We ran DFT-r2SCAN on LaNi2P2 (space group I4/mmm) and found that its B0 is 102 GPa.
We ran DFT-r2SCAN on CuSr2O2Se (space group P4/mmm) and found that its B0 is 80 GPa.
We ran DFT-r2SCAN on cobalt distannide (space group C2/m) and found that its B0 is 88 GPa.
When Sr2HfS4 (space group Pbam) is calculated with r2SCAN+rVV10, the B0 is 60 GPa.
We ran DFT-r2SCAN on ZnGdGe (space group P63/mmc) and found that its B0 is 83 GPa.
When BeAu (space group P213) is calculated with DFT-r2SCAN, the B0 is 160 GPa.
We ran r2SCAN+rVV10 on GaInO2 (space group R-3m) and found that its B0 is 161 GPa.
When TlBSe3 (space group Cc) is calculated with DFT-r2SCAN, the B0 is 21 GPa.